DFT results

formula & symmetry & case & theory & remark & result \\
\hline
AuMn$_{4}$Ta & #216 & - & LDA & doubtful & mean atomic volume 12 Å³/atom \\
GaAu$_{2}$NiSc$_{4}$ & #166 & - & r²SCAN & - & bulk modulus B$_{0}$ 108 GPa \\
FeTiN & #129 & up-up-down-down spin configuration & sX-LDA & - & maximum spin magnetic moment on a single atom 3.671 Bohr magnetons \\
Pt$_{2}$HfY & #123 & - & HSE12s & - & mean density of states in a window of roughly ±0.2 eV centred on E$_{F}$ 0.512 states/eV per atom; mean magnitude of the group velocity on the Fermi surface 6.080 10⁵ m/s \\